Simulation summary

When vanadium-doped SiGe (F-43m) with a dopant concentration of 7.3×10²⁰ atoms/cm³ (3.12% of the silicon replaced) (ordered alloy, periodic array of neutral dopants, at the undoped r2SCAN lattice, no spin-orbit coupling) is calculated with HSE06 on r2SCAN geometries (remark: not checked against measurements), the mean energy of the 2nd-lowest spin-majority V d-like level in the CB above the VB edge is 1.85 eV, the lower edge of the second-lowest majority-spin V d resonance in the conduction band relative to the valence band maximum is 1.85 eV, the top of the next-to-lowest majority-spin-channel V d band inside the conduction band, referenced to the VBM is 1.85 eV, the occupation of the second-lowest V-d state within the conduction band (majority-spin channel) is 0.0 % and the second-lowest majority-spin V d conduction-band level weight on V is 42 %.